First-principles data

formula & symmetry & functional & result \\
\hline
MgCoSn2V3(PO4)6 & P1 & r2SCAN+U & site moments (Co) -2.62 μB \\
cubic V$_6$CoSi & Pm$\bar{3}$, cubic & r²SCAN & states at the Fermi level 1.28 per eV per atom \\